Simulation summary

DFT (LDA) gives AsCd₂MgP [P3m1] (remark: doubtful: it includes the strain energy of another functional's geometry) a formation energy from the elements of -0.20 eV atom⁻¹.